Within HISS, Ti2FePtSb2 in I-42d, no. 122 is found to have a calculated minimum direct band gap of 1.681 eV and a reciprocal of the direction-averaged inverse hole effective mass of 0.543 m₀.